First-principles data

We ran HSE06 on r2SCAN+rVV10 geometries on Hf0.5Zr0.5O2:Er (Pca2₁, 6.25% cation-site substitution, 1.56% of O sites vacant for charge balance) (ε = +2% (biaxial), (001) film, Hf15Zr15Er2O63 SQS supercell, uniform P reversal, oxygen moving across the cation planes via a Pbcm structure) (remark: 4f levels left out) and found that its theoretical band gap (at the transition state) is 4.65 eV.
We ran HSE06 on r2SCAN+rVV10 geometries on wurtzite GaN with Zn on 37.5% of the cation sites and Mo on 12.5% of the cation sites (stress-free, one quasi-random Ga24Zn18Mo6N48 cell) (remark: this method missed its lab check; a structure wasn't relaxed in its final electronic state; a structure has almost no gap, so the k-mesh may be too coarse) and found that its theoretical band gap (counting any defect levels) is 0.51 eV.